Simulation summary

substitutional Ni on Sc sites at the Al3Sc(111)/O-terminated α-quartz SiO2(0001) coincidence interface (substitutional solute on the Sc sublattice at 3.1 Å from the interfacial plane, 0.87 nm² per solute, 3:4 supercell matching, rotation 30°, in-plane strain in SiO2 of 1.7% and 1.7%) was studied in r2SCAN (remark: not checked against measurements; an idealized interface, with no sites tried inside the SiO2; the partner has distorted; a lower structure may exist), where its E_seg relative to a substitutional site in bulk Al3Sc (negative if bound) equals -0.35 eV.

Ti substituting for Sc at the coincidence interface of Al3Sc(111) with Ti-terminated TiN(111) (Γ = 1/0.87 atoms/nm², 1:4 interface supercell, twisted by 0°, TiN lattice strained -3.4% and -3.4%) was studied in r2SCAN (remark: not checked against measurements; an idealized interface, with no sites tried inside the TiN), where its min E_seg vs. substitutional solute in bulk Al3Sc (E_seg < 0: segregation favored) equals -0.30 eV.

Within r2SCAN+rVV10, Mn substituting for Al at the coincidence interface of Al3Sc(111) with two sheets of graphene (substituting on the most compressed Al site, one solute atom per 0.87 nm², matched at 3:16 surface cells, rotated by 30°, graphene strained by 1.8% and 1.8%) (remark: not checked against measurements; an idealized interface, with no sites tried inside the graphene) is found to have an E_seg relative to a substitutional site in bulk Al3Sc (negative if bound) of 0.22 eV.

Within RPBE, Mn substituting for Al at the coincidence interface of Al3Sc(111) with Ti(0001) (one solute atom per 0.87 nm², matched at 1:4 surface cells, rotated by 0°, Ti strained by -1.6% and -1.6%) (remark: not checked against measurements; an idealized interface, with no sites tried inside the Ti) is found to have a min E_seg vs. substitutional solute in bulk Al3Sc (E_seg < 0: segregation favored) of 0.16 eV.

Ru replacing Sc at the coincidence heterointerface of Al3Sc(111) and the Ta-terminated (0001) face of WC-prototype TaN (substitutional solute on the Sc sublattice at 1.4 Å from the interfacial plane, 0.87 nm² per solute, 1:4 supercell matching, rotation 0°, in-plane strain in TaN of -1.6% and -1.6%) was studied in r2SCAN (remark: not checked against measurements; an idealized interface, with no sites tried inside the TaN), where its E_seg relative to a substitutional site in bulk Al3Sc (negative if bound) equals -1.07 eV.

Within PBEsol, Co substituting for Al at the coincidence interface of Al3Sc(111) with Ru(0001) (one solute atom per 0.87 nm², matched at 3:13 surface cells, rotated by 16.1°, Ru strained by 2.7% and 2.7%) (remark: not checked against measurements; an idealized interface, with no sites tried inside the Ru) is found to have a min E_seg vs. substitutional solute in bulk Al3Sc (E_seg < 0: segregation favored) of 0.13 eV.

tantalum substituting for scandium at the Σ3 (112)[1-10] symmetric tilt grain boundary in L1_2 Al3Sc (solute on the most highly compressed Sc site, 1.64 nm² of boundary per solute atom) was studied in r2SCAN (remark: not checked against measurements), where its E_seg relative to a substitutional site in bulk Al3Sc (negative if bound) equals -0.69 eV.

Mn substituting for Sc at the coincidence interface of Al3Sc(111) with Si-terminated 3C-SiC(111) (one solute atom per 1.16 nm², matched at 4:13 surface cells, rotated by 13.9°, SiC strained by 4.1% and 4.1%) was studied in PBEsol (remark: not checked against measurements; an idealized interface, with no sites tried inside the SiC), where its min E_seg vs. substitutional solute in bulk Al3Sc (E_seg < 0: segregation favored) equals -1.69 eV.